With r2SCAN+rVV10//rev-vdW-DF2, we obtain for bond scission CH3CH2OH* → CH3CH2O* + H* on Mo(110) bearing 1.1 coadsorbed toluene per nm² (1.75 nm² cell) (remark: the same calculation in rev-vdW-DF2 missed its lab check on clean surfaces' barriers) an activation energy from the adsorbed reactant of 0.18 eV and a reverse Ea relative to isolated adsorbed products of 1.97 eV.
With r2SCAN+rVV10//rev-vdW-DF2, we obtain for the decomposition of adsorbed AlCl to Al and Cl adatoms over aluminum-terminated NiAl(100) (remark: the same calculation in rev-vdW-DF2 missed its lab check) an activation energy from the adsorbed reactant of 0.57 eV and an Ea,app (from the gas-phase reactant) of -2.50 eV.
With RPBE//rev-vdW-DF2, we obtain for the reaction SiFI3* → SiI3* + F* on Mo/Si-terminated tetragonal MoSi2(110) (remark: the saddle has no imaginary mode on a rigid slab; it probably has a faster way to split; an earlier saddle may be higher) an activation energy from the adsorbed reactant of 0.72 eV and an Ea,app (from the gas-phase reactant) of -0.74 eV.
With rev-vdW-DF2, we obtain for acac loss from adsorbed Ir(acac)(CO)2, giving Ir(CO)2* and acac*, over Ir(111) at a precoverage of 5.0 C2H5 per nm² (1.61 nm² cell, acac: acetylacetonate) (remark: this method missed its lab check on clean surfaces' barriers; DFT didn't follow the whole path) an activation energy from the adsorbed reactant of 3.14 eV, an Ea,app (from the gas-phase reactant) of 1.73 eV and an ETS(covered) − ETS(clean), both relative to the gas phase of 3.56 eV.
With RPBE//rev-vdW-DF2, we obtain for the reaction Ni(CO)4* → Ni(CO)3* + CO* on Ni-terminated δ-Ni2Si(100) (axes b < a < c) precovered with 5.7 CH3 per nm² (1.05 nm² cell) (remark: the layer rearranges into a higher form than its reference, and a lower one may exist; it may split as it lands; the saddle is mainly another motion than the bond's breaking; the reactant is unbound in this method, so this means little) an activation energy from the adsorbed reactant of 0.45 eV.
Calculations on the reaction Ti(N(CH3)2)Cl* → TiCl* + N(CH3)2* on Si/Ti-terminated Ti5Si3(0001) with rev-vdW-DF2 (remark: this method missed its lab check; the program warned about an electronic state) yield an activation energy from the adsorbed reactant of 0.53 eV.
Calculations on the reaction Ru(chd)(CO)3* → Ru(CO)3* + chd* on Al-terminated RuAl(100) precovered with 4.3 C2H5 per nm² (1.61 nm² cell, chd: 1,3-cyclohexadiene) with optB88-vdW//rev-vdW-DF2 (remark: the same calculation in rev-vdW-DF2 missed its lab check on clean surfaces' barriers) yield an activation energy from the adsorbed reactant of 0.78 eV.
With r2SCAN+rVV10//rev-vdW-DF2, we obtain for the reaction CH2NH* → CH2N* + H* on Al/Cu-terminated η2-CuAl(001) (axes b < c < a) (remark: the same calculation in rev-vdW-DF2 missed its lab check) an activation energy from the adsorbed reactant of 2.03 eV and an Ea,app (from the gas-phase reactant) of -0.17 eV.
With rev-vdW-DF2, we obtain for the reaction Sc(N(CH3)2)* → Sc* + N(CH3)2* on Sc/Si-terminated ScSi(010) (axes c < a < b) (remark: this method missed its lab check; only an estimate, as no saddle converged) an activation energy from the adsorbed reactant of 1.02 eV.
Calculations on the reaction Ru(CH3C(CH2)CC(CH2)CH3)(dmpd)* → Ru(dmpd)* + CH3C(CH2)CC(CH2)CH3* on Ru(10-11) (dmpd: 2,4-dimethylpentadienyl) with r2SCAN+rVV10//rev-vdW-DF2 (remark: the same calculation in rev-vdW-DF2 missed its lab check; close to its periodic image, so may depend on the cell's size) yield an activation energy from the adsorbed reactant of 0.58 eV.
With optB88-vdW//rev-vdW-DF2, we obtain for Mo(NH)(PF3)4* → Mo(NH)(PF3)3* + PF3* on the Mo/N-terminated β-Mo2N(001) surface (remark: the same calculation in rev-vdW-DF2 missed its lab check; a bond is so stretched that an adsorbate may be little more than its pieces; further bonds break past the saddle) an activation energy from the adsorbed reactant of 0.01 eV.
Calculations on F transfer to the surface (TaF5* → TaF4* + F*) on the Si-terminated TaSi2(10-12) slab with a preadsorbed H layer of 13.8 atoms nm⁻² (1.53 nm² cell) with RPBE//rev-vdW-DF2 (remark: the layer rearranges into a higher form than its reference, and a lower one may exist) yield an activation energy from the adsorbed reactant of 1.18 eV and an Ea,app (from the gas-phase reactant) of 1.18 eV.
Calculations on the dissociation of adsorbed CHC(C)N into adsorbed CHCC and N on the Co/Si-terminated CoSi2(110) surface with r2SCAN+rVV10//rev-vdW-DF2 (remark: the same calculation in rev-vdW-DF2 missed its lab check) yield an activation energy from the adsorbed reactant of 1.36 eV.
With optB88-vdW//rev-vdW-DF2, we obtain for the reaction Al(N(CH3)2)3I* → Al(N(CH3)2)2I* + N(CH3)2* on Al/Cu-terminated θ-CuAl2(101) (remark: the same calculation in rev-vdW-DF2 missed its lab check) an activation energy from the adsorbed reactant of 0.12 eV.
With r2SCAN+rVV10//rev-vdW-DF2, we obtain for the reaction cyclo[CH2CH2CH2CH2CHCH]* → cyclo[CH2CH2CH2CHCHCH]* + H* on Si/Ti-terminated C54-TiSi2(131) (axes a < b < c) (remark: the same calculation in rev-vdW-DF2 missed its lab check) an activation energy from the adsorbed reactant of 0.49 eV and an Ea,app (from the gas-phase reactant) of -0.79 eV.
Calculations on Si3H8* → SiH3SiH2SiH2* + H* on Co/Si-terminated CoSi(100) with 2.6 acac per nm² (1.56 nm² cell, acac: acetylacetonate) with RPBE//rev-vdW-DF2 (remark: an adsorbate has partly split; it may split as it lands; the top lies below the separated reactants or products) yield an activation energy from the adsorbed reactant of 0.04 eV.